DFT results

compound, case, theory, remark, XPS chemical shift of Zn 2p3/2 from the substrate component [eV], "Zn 2p3/2 XPS shift due to initial-state effects, measured from the substrate's own peak [eV]", final-state component of the Zn 2p3/2 CLS (referenced to the substrate line) [eV]
"InGaZnO4 (amorphous, bare surface)", "surface Zn atom (bonded to 4 O; 1.6 Å below the adsorbate-free surface's top heavy atom) beside intact adsorbed SiH(NMe2)3, adsorbed at an areal density of 0.86/nm²", r2SCAN ΔSCF on r2SCAN+rVV10 geometries, "its lab check passed, but had no case like this; one small patch, and a learned potential made the glass; at best metastable, as a reacted form is lower; a bond of the surface opens", 0.14, 0.02, 0.12